{"formula": "orthorhombic CoCrAs₂ (100)", "sg": "Pmn2₁, no. 31", "case": "10.4-Å-thick slab", "xc": "r²SCAN", "DOS near E_F (about ±0.2 eV) [states/eV per atom]": 0.469, "spin polarization near the Fermi level [%]": 18.95, "max. atomic spin moment m_s [Bohr magnetons]": 3.390}
{"formula": "Pd5Te", "sg": "C2/m", "case": "(010) surface, 7.9 Å film", "xc": "r²SCAN", "DOS near E_F (about ±0.2 eV) [states/eV per atom]": 0.646}
{"formula": "YbIr", "case": "(110)-oriented slab, ca. 12 Å thick, outermost iridium exchanged for cobalt", "xc": "r²SCAN+SOC", "remark": "4f moments left out", "DOS near E_F (about ±0.2 eV) [states/eV per atom]": 0.575, "max. atomic spin moment m_s [Bohr magnetons]": 1.800, "maximum absolute m_orb over all atomic sites [Bohr magnetons]": 0.082}
{"formula": "Sr2GaSbP", "sg": "P21/m", "case": "(010) surface, 6.6 Å film", "xc": "r²SCAN", "DOS near E_F (about ±0.2 eV) [states/eV per atom]": 0.371}
{"formula": "tetragonal WIr₅Al₄ (101)", "sg": "P4/mmm, no. 123", "case": "11.4-Å-thick slab", "xc": "GGA-PBEsol", "DOS near E_F (about ±0.2 eV) [states/eV per atom]": 0.389}
{"formula": "tetragonal Ba₂NiO₄ (001)", "sg": "I4/mmm, no. 139", "case": "19.3-Å-thick slab", "xc": "HISS", "remark": "doubtful: the average over energy may be far from the value at the Fermi level itself, and can even change the other way", "DOS near E_F (about ±0.2 eV) [states/eV per atom]": 0.193}
{"formula": "rhombohedral RuCuZn₂ (112̄0)", "sg": "R3̄m, no. 166", "case": "13.4-Å-thick slab", "xc": "HSEsol", "DOS near E_F (about ±0.2 eV) [states/eV per atom]": 0.311}
{"formula": "trigonal Ta₂W", "sg": "P3̄m1, no. 164", "xc": "r²SCAN+SOC", "DOS near E_F (about ±0.2 eV) [states/eV per atom]": 0.934, "average Fermi velocity [10⁵ m/s]": 4.434}
{"formula": "trigonal GdLa₂O₃ (101̄0)", "sg": "P3̄m1, no. 164", "case": "12.2-Å-thick slab", "xc": "HSE", "DOS near E_F (about ±0.2 eV) [states/eV per atom]": 0.323, "spin polarization near the Fermi level [%]": -5.50}
{"formula": "Sc₃PdGa₂", "case": "(101)-oriented slab, ≈9-Å-thick layer, film plane {310} in the underlying cubic frame, outermost Ga exchanged for Pb", "xc": "MS-PBEl", "DOS near E_F (about ±0.2 eV) [states/eV per atom]": 0.675}
{"formula": "monoclinic Cs₂NbBr₂I₄", "sg": "C2/m, no. 12", "xc": "TM", "DOS near E_F (about ±0.2 eV) [states/eV per atom]": 1.133}
{"formula": "tetragonal Nb₂Mo₃ (110)", "sg": "P4/mmm, no. 123", "case": "6.7-Å-thick slab", "xc": "HSE", "DOS near E_F (about ±0.2 eV) [states/eV per atom]": 0.883}
{"formula": "cubic Ra₂LaOsO₆ (110)", "sg": "Fm3̄m, no. 225", "case": "9.1-Å-thick slab", "xc": "GGA-PBEsol", "remark": "not the ground state; doubtful", "DOS near E_F (about ±0.2 eV) [states/eV per atom]": 0.241, "spin polarization near the Fermi level [%]": 77.17, "max. atomic spin moment m_s [Bohr magnetons]": 1.024}
{"formula": "Zr2WSi2", "sg": "P4/mbm", "case": "(100) surface, 6.7 Å film", "xc": "GGA-PBEsol", "DOS near E_F (about ±0.2 eV) [states/eV per atom]": 0.999}
{"formula": "orthorhombic Sc₆Ir₅Pt (010)", "sg": "Cmmm, no. 65", "case": "19.9-Å-thick slab", "xc": "DFT-LDA", "DOS near E_F (about ±0.2 eV) [states/eV per atom]": 0.556}
{"formula": "rhombohedral PtCu₆ (101̄1)", "sg": "R3̄, no. 148", "case": "12.9-Å-thick slab", "xc": "HSE", "DOS near E_F (about ±0.2 eV) [states/eV per atom]": 0.246}
{"formula": "tetragonal SrLaGe₄ (100)", "sg": "I4̄m2, no. 119", "case": "6.7-Å-thick slab", "xc": "GGA-PBEsol", "DOS near E_F (about ±0.2 eV) [states/eV per atom]": 0.510}
{"formula": "monoclinic Ga₅Al₇ (100)", "sg": "C2/m, no. 12", "case": "19.7-Å-thick slab", "xc": "HSE", "remark": "doubtful", "DOS near E_F (about ±0.2 eV) [states/eV per atom]": 0.337}
{"formula": "tetragonal CaRu₂C₂ (100)", "sg": "I4/mmm, no. 139", "case": "7.5-Å-thick slab", "xc": "GGA-PBEsol", "DOS near E_F (about ±0.2 eV) [states/eV per atom]": 0.335}
{"formula": "tetragonal Y₅PdIn₄ (110)", "sg": "P4/mmm, no. 123", "case": "5.0-Å-thick slab", "xc": "DFT-LDA", "DOS near E_F (about ±0.2 eV) [states/eV per atom]": 0.968}
{"formula": "tetragonal Ca₂CuO₂Cl₂ (100)", "sg": "I4/mmm, no. 139", "case": "5.7-Å-thick slab", "xc": "r²SCAN", "DOS near E_F (about ±0.2 eV) [states/eV per atom]": 0.318}
{"formula": "TaPt", "case": "(110)-oriented slab, ~9 Å thick ({11-22} of the parent hexagonal lattice), outermost Pt replaced by Ni", "xc": "r²SCAN", "DOS near E_F (about ±0.2 eV) [states/eV per atom]": 0.781}
{"formula": "hexagonal Ba₄IrCuZn₂", "sg": "P6̄m2, no. 187", "xc": "r²SCAN", "DOS near E_F (about ±0.2 eV) [states/eV per atom]": 0.690}
{"formula": "MnSbTe", "sg": "P21/c", "case": "(001) surface, 11.8 Å film", "xc": "BEEF-vdW", "DOS near E_F (about ±0.2 eV) [states/eV per atom]": 0.513, "spin polarization near the Fermi level [%]": -59.58, "max. atomic spin moment m_s [Bohr magnetons]": 2.808}